Crystal & Space group & System & Method & Remark & Volume [Å³/atom] \\
\hline
Ti$_2$InN & R-3m, #166 & - & r2SCAN-L & - & 14.4 \\
Al$_2$NiSi & P6$_3$/mmc, #194 & - & r2SCAN+rVV10 & - & 13.8 \\
Ba3Sb2O8 & R-3m & +2.4% biaxial strain in the (0001) plane & r2SCAN+rVV10 & - & 17.8 \\
SrAg2PbS4 & I-42m & - & DFT (PBEsol) & - & 22.7 \\
Hg2SbI2 & P-1 & - & HSE06+D3(BJ) & - & 33.9 \\
Ta$_2$Ti$_5$ & I4/mmm, #139 & - & r2SCAN meta-GGA & - & 17.4 \\
Ba$_2$Y$_2$LiAg$_3$ & I4mm, #107 & - & DFT (PBEsol) & - & 27.5 \\
Cd$_2$GaPN$_4$ & Pmn2$_1$, #31 & - & PET-OMat-S (machine-learned potential) & - & 12.7 \\
Mn$_2$ZnGaGe$_2$ & Cmcm, #63 & - & HSE12s & doubtful & 17.9 \\
BiSbSeTe$_2$ & P2/m, #10 & - & rVV10 & - & 33.2 \\
KLiMgTe$_2$ & P3m1, #156 & - & HSE06 hybrid DFT & - & 31.6 \\
Al$_3$P$_2$As & I-4m2, #119 & - & DFT (PBEsol) & - & 21.2 \\